Computed values

[WC] HfZr4CN4 (R3m), P substituting for N (site 4 of 4), 8.33% P: electronic DOS in a window of about ±0.4 eV centered on the Fermi energy = 0.296 states/eV per atom
[GGA-PBE] In3AlGa2P5As (P1): average volume per atom = 23.9 Å3/atom
[GGA-PBEsol] InGa2As3 (Cm, #8), neutral arsenic vacancy (next to 1 Ga and 3 In), +0.8% biaxial strain in the (10-10) plane (cubic {211}), 24-atom supercell: mean outward relaxation of the nearest neighbours around the defect = -0.182 Å, maximum host-atom displacement = 0.342 Å
[HSEsol] NaLi2Sc3N3Cl3 (010) (Cm, #8), 15.0 Å thick layer: calculated VBM–CBM gap = 3.85 eV